Calculated properties

With r²SCAN + transition-state theory with r²SCAN vibrations, we obtain for NiSi (nickel silicide) [Pnma, #62] (at stoichiometry) (remark: this method missed its lab check on diffusion in compounds; a lower path may exist) an activation energy for net-transport (non-tracer) diffusion of whole formula units along the a axis at 300 °C of 3.39 eV, a log10 D<sub>a</sub> of whole formula units (D<sub>a</sub> in cm²/s, net transport along a, not tracer) at 100 °C of -45.9, a log10 D<sub>a</sub> of whole formula units (D<sub>a</sub> in cm²/s, net transport along a, not tracer) at 300 °C of -29.9, a log10 D<sub>a</sub> of whole formula units (D<sub>a</sub> in cm²/s, net transport along a, not tracer) at 400 °C of -25.5, a frequency factor D<sub>0</sub> for net diffusion of complete formula units along [100], not tracer diffusion of 0.8 cm²/s and an a-axis formula-unit diffusion activation volume for net mass transport, not tracer diffusion of 0.80 atomic volumes.
Calculations on acetylacetone (enol) adsorbed on bare rutile SnO2(110) (intact molecule, surface coverage 0.78 nm^-2) with r²SCAN+rVV10 (remark: at best metastable, as a reacted form is lower in r2SCAN+rVV10) yield an adsorbate charge state from Bader charge analysis (net charge, electron gain negative) of 0.10 e and an E<sub>vac</sub>(after adsorption) − E<sub>vac</sub>(before adsorption) of -1.43 eV.